non-crystalline ZrO2–Al2O3–TeO2 (70.3 mol% ZrO2, 21.2 mol% Al2O3, 8.5 mol% TeO2) by r²SCAN (remark: a learned potential made the glass) => static dielectric constant 17.9